clean Si(001)-(2×1) under −3.0% biaxial strain, neutral Sn atom on Si's site, 2.22 nm² surface cell by r2SCAN+rVV10 => average Sn–host bond length for Sn in the sixth atomic layer 2.50 angstrom, mean length of the Sn atom's bonds to the host (in the ninth atomic layer) 2.50 Å
clean Si(001)-2×1, with its top layer of P, neutral Sn atom on Si's site, 2.36 nm² supercell by r2SCAN+rVV10 => mean length of the Sn atom's bonds to the host (in the second atomic layer) 2.59 Å, mean length of the Sn atom's bonds to the host (in the third atomic layer (between the dimer rows)) 2.58 Å, mean length of the Sn atom's bonds to the host (in the fourth atomic layer (between the dimer rows)) 2.57 Å, mean length of the Sn atom's bonds to the host (in the fourth atomic layer (under a dimer row)) 2.50 Å, mean length of the Sn atom's bonds to the host (in the sixth atomic layer) 2.53 Å, mean length of the Sn atom's bonds to the host (in the ninth atomic layer) 2.53 Å
clean Ge(001)-(2×1), neutral Sn atom on Ge's site, 1.28 nm² surface cell by r2SCAN+rVV10 (remark: includes a rearrangement of the surface) => mean length of the Sn atom's bonds to the host (in the third atomic layer (under a dimer row)) 2.83 Å
H-covered 4H-SiC(000-1), neutral Sn atom on Si's site, 0.98 nm² cell by r2SCAN+rVV10 => mean length of the Sn atom's bonds to the host (in the second atomic layer) 2.72 Å, mean length of the Sn atom's bonds to the host (in the fourth atomic layer) 2.09 Å, mean length of the Sn atom's bonds to the host (in the sixth atomic layer) 2.09 Å